First-principles data

## Mg5SnO6 (space group C2/m, #12)
DFT-PBE results
mean electron mass: 0.87 electron masses

## Li2Nb4O11 (space group C2/m, #12), at a pressure of 6 GPa
rev-vdW-DF2 results
remark: doubtful
mean electron mass: 1.16 electron masses

## SnGe2SiO8 (space group Cmm2)
DFT (LDA) results
mean electron mass: 0.26 electron masses

## TeBr2 (space group P42/mnm)
GLLB-SC results
mean electron mass: 0.53 electron masses